Computed values

| Crystal | System | Method | Remark | Shortest bond length O-Mo [Å] | Longest bond length O-Mo [Å] | Bond length O-Hf (to the adsorbate) [Å] |
|---|---|---|---|---|---|---|
| O(2×1)/Mo(110) with threefold-hollow adsorption at θ_O = 0.5 | surface O atom (bonded to 3 Mo, and to Hf of the adsorbate; 0.2 Å above the adsorbate-free surface's top heavy atom; one of 2 alike) beside reacted HfCl4 (split into Cl3Hf (on Mo and O) and Cl (on Mo)), θ = 0.89 nm⁻² | r2SCAN+rVV10 | other products may be lower | 2.06 | 2.35 | 2.00 |